{"formula": "orthorhombic palladium monosilicide", "xc": "TASK", "remark": "not checked against measurements", "ballistic conductance per area (across the (111) plane) [×10¹⁵ S/m²]": 0.555, "ballistic conductance per area (mean over all planes) [×10¹⁵ S/m²]": 0.553}
{"formula": "chd adsorbed on Al-terminated Al3Ti(110)", "case": "chd: 1,3-cyclohexadiene", "xc": "detailed balance with unit sticking on rev-vdW-DF2", "remark": "this method missed its lab check on binding energies", "log10 of the desorption rate constant in s⁻¹ (200 °C)": 8.9, "log10 of the desorption rate constant in s⁻¹ (300 °C)": 10.2, "log10 of the desorption rate constant in s⁻¹ (400 °C)": 11.1}
{"formula": "amorphous InGaZnO4", "case": "Zn atom (bonded to 4 O; to 5 O without the defect; 2.41 Å from the defect) at interstitial H (charge -1; as a hydroxyl; nearest metals Zn at 2.4 Å, Ga at 2.7 Å, In at 2.8 Å, In at 2.9 Å and Zn at 3.3 Å)", "xc": "DFT-r2SCAN", "remark": "such values missed their lab check; a learned potential made the glass; metals trap two of the electrons, and in HSE06 such forms are almost never as stable as charge +1; includes a lasting rearrangement of the glass", "quadrupole coupling C_Q of ⁶⁷Zn [MHz]": 27.3, "field-gradient asymmetry η": 0.16}
{"formula": "Mo on Hf's site in a stack of monoclinic HfO2(010) between Mo(110) electrodes", "case": "2.2 Å from the electrode's outer plane at interface 1, at a site bonded to 1 Mo + 5 O, 9.4×10¹³ per cm²", "xc": "LAK", "remark": "one site in one model", "number of Bader electrons that the electrode gains from the defect": -1.09, "Bader charge of the Mo atom [e]": 0.80}
{"formula": "a Si dangling bond (backed by three O) with added F near the interface of SiO2 on Si(001) (model 3)", "case": "3.6 Å into the amorphous SiO2 from interface 2", "xc": "DFT-r2SCAN", "remark": "one site in one model; the site was built around H, so may be tight; a lower structure may be missing; not checked against measurements", "binding energy (positive if bound) relative to a free F atom (charge 0 before and after) [eV]": 7.04, "binding energy (positive if bound) relative to a free F atom (Fermi level at the VBM of Si) [eV]": 7.04, "binding energy (positive if bound) relative to a free F atom (Fermi level at mid-gap of Si) [eV]": 7.04, "binding energy (positive if bound) relative to a free F atom (Fermi level at the CBM of Si) [eV]": 7.04}
{"formula": "ZrCp(NMe2)3 adsorbed on hydroxylated anatase TiO2(001), with 4.7 terminal OH per nm²", "case": "coverage 0.78 per nm², reacted: ZrC11H24N3 (with H from the surface, on O)", "xc": "ωB97M-V//r2SCAN+rVV10", "remark": "not checked against measurements; the real surface's reconstruction is left out; other products may be lower", "reactive adsorption energy from the gas (negative if exothermic) [eV]": -2.25}
{"formula": "AlMe3 adsorbed on bare Si(100), with buckled dimers (p(2×2))", "case": "coverage 0.85 per nm², reacted: split into AlC2H6 (on Si) and CH3 (on Si), 1 Al-C bond opened", "xc": "r2SCAN+rVV10", "remark": "this method missed its lab check; counts from the monomer, though the vapour can be largely dimers", "reactive adsorption energy from the gas (negative if exothermic) [eV]": -2.84}
{"formula": "BaRh2B2", "sg": "I4/mmm, no. 139", "case": "geometry optimized at the r²SCAN level", "xc": "DFT-PBEsol", "product ρλ of resistivity and mean free path (constant mean free path, along a) [×10⁻¹⁶ Ω m²]": 24.3, "product ρλ of resistivity and mean free path (constant mean free path, along c) [×10⁻¹⁶ Ω m²]": 42.7, "product ρλ of resistivity and mean free path (constant mean free path, from the conductivity's mean over directions) [×10⁻¹⁶ Ω m²]": 28.3}
{"formula": "MoTe2 (2H polytype, P63/mmc) containing 4.1×10²⁰ Nb atoms per cm³ on 3.12% of its Mo lattice sites", "case": "periodically doped bulk layered solid, neutral dopants, cell held at the pristine r2SCAN+rVV10 size and shape, no spin-orbit interaction", "xc": "LAK on r2SCAN+rVV10 geometries", "remark": "not checked against measurements; the sampled k-points may miss some valleys", "Fermi level below the valence band edge (undoped host with as many holes in jellium) [eV]": 0.106}
{"formula": "α-beryllium monoxide", "case": "v_{O}-v_{O} pair, charge +2, atom: Be with 3 O at 1.59 to 2.06 Å and 1 Be at 2.25 Å, 1.4 Å from the defect", "xc": "DFT-r2SCAN", "remark": "the vacancy's electrons may be shared out unevenly", "Bader charge of Be (ground state) [e]": 0.37, "change in the Bader charge of Be (from the perfect crystal) [e]": -1.35}
{"formula": "titanium(III) nitride", "sg": "Fm-3m, no. 225", "case": "substrate-free layer, 0.64 nm thick, parallel to the (100) plane, 3 layers of atoms, upper face decorated with ordered hydrogen adatoms (5.6 nm⁻²), J ∥ [011], T = 300 K", "xc": "DFT-r2SCAN", "remark": "not checked against measurements; the adsorbed layer is unstable against desorbing as molecules", "ballistic conductance per width [G₀/nm]": 7.63, "ballistic conductance per cross-sectional area [×10¹⁵ S/m²]": 0.931, "ratio to the bulk's ballistic conductance per area": 0.741, "ratio to the bulk's conductivity (at the same constant relaxation time)": 0.674, "ratio to the clean film's ballistic conductance (along the same crystal direction)": 0.790}
{"formula": "platinum", "sg": "Fm-3m, no. 225", "case": "substrate-free layer, 0.78 nm thick, parallel to the (100) plane, 4-layer slab", "xc": "r2SCAN on rescaled PBEsol geometries", "remark": "this method missed its lab check on elements' work functions", "work function [eV]": 5.72}